DFT results

formula & space group & system & theory & remark & maximum potential energy along the trajectory relative to the perfect crystal [eV] \\
\hline
BN & #216 & B knock-on, PKA coordinated by 4 N, 184-atom supercell, 0 K, recoil about 3° off [100] and 53° from the direction to a bonded neighbor, impact parameter 0.2 Å with the B atom 3.6 Å ahead, single trajectory, PKA energy 35.7 eV & PBEsol on r²SCAN geometries & not checked against measurements & 26.72 \\